DFT results

Calculations on Cl atom adsorbed on the Rh(211) surface with rev-vdW-DF2 yield a shortest Cl–Rh bond length between adsorbate and surface of 2.35 Å.